Cu3GeO2(PO4)2 (#11)
functional: r2SCAN shifted to the HSE06 gap
E_onset (direct absorption, α = 1/μm): 4.23 eV
calculated absorption edge offset above Eg: 0.03 eV
E_onset (direct absorption, α = 10/μm): 4.29 eV
α_dir(589 nm): 0.00 per μm
photovoltaic efficiency limit of a 0.5 μm film from direct optical transitions: 0.0 %

ZrHSeCl (#160)
functional: r2SCAN+rVV10
E_hull: 0.0 meV per atom
cohesive energy: 4.59 eV per atom
theoretical density: 4.76 g/cm^3